Calculated properties

corundum (Al2O3), carbon–magnesium defect pair (C_{O}–Mg_{Al}), charge -1, spin 1, about C1 symmetry, nucleus: Al with 5 O at 1.85 to 1.99 Å and 1 C at 2.07 Å, 2.07 Å from the atom with the most spin | DD-PBE0 on HSE06 geometries | ²⁷Al quadrupolar coupling constant -3.63 MHz | net unpaired spin inside the atomic Voronoi polyhedron 0.064 electrons